First-principles data

| crystal | symmetry | case | functional | remark | result |
|---|---|---|---|---|---|
| 21R-SiC | - | +0.75% [0001] uniaxial strain | Vashishta (force field) | - | strain energy 0.649 meV atom⁻¹; uniaxial normal stress (compression negative) 2.697 GPa |
| GaAlSeS | P3m1 | +2.4% biaxial strain in the (0001) plane | MACE-MPA-0+D3(BJ) (machine-learned potential) | - | strain energy 8.872 meV atom⁻¹; average of the two in-plane principal stresses (tension taken as positive) 2.421 GPa |
| Hf5NbC3N3 | P3m1, #156 | biaxial ε∥ = +1%, (0001) plane | CHGNet 0.3.0 (machine-learned potential) | - | strain energy 2.666 meV atom⁻¹; average of the two in-plane principal stresses (tension taken as positive) 3.531 GPa |
| BaSrTi2O6 | Fm-3m | +2.4% biaxial strain in the (001) plane, other dimensions held | MACE-MPA-0 (machine-learned potential) | - | strain energy 17.25 meV atom⁻¹; average of the two in-plane principal stresses (tension taken as positive) 8.488 GPa |
| Al6PAs3Sb2 | P3m1, #156 | biaxial ε∥ = +1.6%, (10-10) plane | DFT (PBE) | - | strain energy 5.021 meV atom⁻¹; average of the two in-plane principal stresses (tension taken as positive) 1.989 GPa |
| In2PAs | P-4m2, #115 | under biaxial strain of +1.6% in the (110) plane, other dimensions fixed | PET-MAD-S 1.6+D3(BJ) (machine-learned potential) | - | strain energy 5.581 meV atom⁻¹; average of the two in-plane principal stresses (tension taken as positive) 2.027 GPa |
| Ge3SiO8 | R-3, #148 | under biaxial strain of -3% in the (10-10) plane, other dimensions fixed | DFT (PBEsol) | - | strain energy 34.92 meV atom⁻¹; average of the two in-plane principal stresses (tension taken as positive) -23.71 GPa |
| Nb3N5 | Cmcm, #63 | +3.6% [100] uniaxial strain | CHGNet 0.3.0 (machine-learned potential) | - | strain energy 8.520 meV atom⁻¹; uniaxial normal stress (compression negative) 4.879 GPa |
| Hf3SnSe2S6 | - | two-dimensional crystal, both in-plane lattice constants changed by +3% | DFT (PBEsol) | - | strain energy 17.86 meV atom⁻¹; mean in-plane stress (σxx + σyy)/2 (negative in compression) 2.324 N/m |
| In4Se3S | R3m | -1.6% biaxial strain in the (0001) plane | r²SCAN+D3(BJ) | doubtful: it includes the strain energy of another functional's geometry | strain energy 1.531 meV atom⁻¹ |
| tetragonal perovskite SrSnO3 | - | biaxial ε∥ = +3%, (100) plane | SevenNet-l3i5 (machine-learned potential) | - | strain energy 19.17 meV atom⁻¹; average of the two in-plane principal stresses (tension taken as positive) 7.092 GPa |
| SrBi2O6 | P-31m | -3% uniaxial strain along [0001] | MACE-MPA-0 (machine-learned potential) | - | strain energy 2.682 meV atom⁻¹; uniaxial normal stress (compression negative) -1.679 GPa |